Crystal & Symmetry & Theory & Minimum optical phonon frequency ω$_{min}$ at the Γ point (imaginary modes negative) [1/cm] \\
\hline
ScB3O6 & C2 & MACE-MPA-0 (machine-learned potential) & 130.7 \\
HgZn$_2$O$_3$ & No. 156 & MACE-MPA-0 (machine-learned potential) & 24.88 \\
3R-InSe & - & DFT (LDA) & 39.29 \\
InBN2 & P-6m2 & DFT (LDA) & -298.3 \\